At the DFT (r2SCAN) level, URu₂Zn₂₀ [Fd-3m] shows a 3d orbital population per Zn atom (occupied states) of 10 and an occupied Zn 3d band center relative to the Fermi level of -7.35 eV.
According to DFT (r2SCAN), CaSn(PO4)2 [P-3] has a mean Bader effective charge QB of Ca of 1.72 e, a mean Bader effective charge QB of Sn of 2.74 e, a mean Bader effective charge QB of P of 3.89 e and a mean Bader effective charge QB of O of -1.53 e.
At the DFT (r2SCAN) level, Mn₃FePd₁₂ [P4/mmm] shows an electronic DOS at the Fermi energy of 0.76 per eV per atom.
At the DFT (r2SCAN) level, Sc₃Rh₄Cu [R-3m] shows a reflectance at 450 nm of 43 %, a reflectance at 550 nm of 48 %, a reflectance at 633 nm of 56 % and a reflectance at 650 nm of 57 %.
According to r2SCAN+rVV10, C₆H₁₂Li₂O₁₂S₂ [P-1] has a B/G of 2.06, a speed of sound (longitudinal) of 5.01 km s⁻¹, a transverse sound velocity of 2.72 km s⁻¹, an average sound velocity of 3.03 km s⁻¹, a Debye temperature θD of 437 K and a minimum lattice contribution to the thermal conductivity of 1.4 W/(m K).
According to r2SCAN+U, AgNiCl₂F₃ [C2/c] has a mean Bader effective charge QB of Ag of 1.20 e, a mean Bader effective charge QB of Ni of 1.48 e, a mean Bader effective charge QB of Cl of -0.36 e and a mean Bader effective charge QB of F of -0.65 e.
According to DFT (r2SCAN), MnZr₄S₈ [R-3m] has a magnetic moment per atom of 0.0 μB/atom.
At the r2SCAN+rVV10 level, C18H6Br2N2O2 [P21/c] shows a 2p orbital population per C atom (occupied states) of 2.6, a VBM-referenced center of mass of the occupied C 2p partial DOS of -5.35 eV, a 1s orbital population per H atom (occupied states) of 0.7, a VBM-referenced center of mass of the occupied H 1s partial DOS of -6.07 eV, a 2p orbital population per O atom (occupied states) of 4.5 and a VBM-referenced center of mass of the occupied O 2p partial DOS of -4.05 eV.